First-principles data

With strained cells' stresses (r²SCAN), we obtain for Ga₁₂HgCs₄Sb₆P₄ (#121) a longitudinal elastic stiffness given to AMSET of 100 GPa.
Calculations on Zn₂Ba₂ClF₇ (#11) with r2SCAN yield a density of 5.02 g cm⁻³, an E_hull (compound itself excluded from the hull) of 0 meV atom⁻¹ and a cohesive energy E_c of 4.47 eV atom⁻¹.